According to PET-MAD-S 1.6 (machine-learned potential), RhSi (010) (space group P21/c) (thickness t = 4.6 Å) has an E_surf of 1.6 J/m2.
According to PET-OMat-S (machine-learned potential), Pb substituting for Ca in Ca2BiNbO6 (space group Amm2) (1 in 8) has an energy of substitution of 3.8 eV.